First-principles data

Bi2Sc2Sb2S9 [Cm] | rev-vdW-DF2 | volume: 24 Å³ per atom
In2Lu [P6/mmm] | PBEsol | volume: 23 Å³ per atom
GaIn3Se4 [R3m], (0001) plane strained biaxially by +2% | PET-MAD-S 1.6+D3(BJ) (machine-learned potential) | volume: 29 Å³ per atom
La2RuFeSi4 [Amm2] | N12 | volume: 18 Å³ per atom
CoMnV6 [Cmmm], external pressure of 7.5 GPa | r2SCAN+rVV10 | volume: 12 Å³ per atom
Sn3HfS6Se2 [P3m1] | r2SCAN+D3(BJ) | volume: 24 Å³ per atom
PtMn2Cr [Fm-3m] | PBEsol (remark: doubtful) | volume: 13 Å³ per atom
Ni3Co3FeMn [P4mm] | MEAM (force field) | volume: 11 Å³ per atom